Computed values

Crystal	Symmetry	System	Method	VBM depth below vacuum [eV]
Ca₂MoO₆Sc	P2₁/c, no. 14	(001) face, top layer 2 O, then ScMo, from the bulk band edges	hybrid DFT (HSE06)	4.6